Calculated properties

Calculations on the (0001) surface of Cu3Si (P63/mmc) (6.1 Å film) with PBEsol+D3(BJ)-ATM (remark: doubtful) yield a WF of 4.97 eV.